* Td-WSe2: LDA (VWN) (remark: doubtful: it includes the strain energy of another functional's geometry) energy difference ΔE with respect to the trigonal prismatic 2H phase 107.9 meV per atom